| Crystal | Case | Theory | Remark | Infrared (IR) absorption intensity lost per simulation cell, as for one line of the same height [km/mol] |
|---|---|---|---|---|
| amorphous SiO2 with 4.1 OH per nm² | loss peak (mostly the O-H stretch of hydrogen-bonded OH bonded to Si) in the infrared difference spectrum (after less before, reacting groups only, field normal to the surface, 20 cm-1 line width) of the step O-H* + O-MoOCl3* → (O)2MoOCl2* + HCl (earlier: MoOCl4 binds at O-H and loses Cl as HCl), 1.5 nm² cell | r²SCAN+rVV10 | not checked against measurements; one small patch, and a learned potential made the glass; the product may have lower forms | 140 |
| hydroxylated m-HfO2(-111) with 2.3 terminal and 2.3 bridging OH groups per nm² | loss peak (mostly the O-H stretch of hydrogen-bonded OH bonded to two Hf; the higher in wavenumber of 2 such) in the infrared difference spectrum (after less before, reacting groups only, field normal to the surface, 20 cm-1 line width) of the step O-H* + O-MoO2Cl* → (O)2MoO2* + HCl (earlier: MoO2Cl2 binds at O-H and loses Cl as HCl), 1.3 nm² cell | r²SCAN+rVV10 | not checked against measurements; other bonds also changed, which the equation doesn't show; the product may have lower forms | 24 |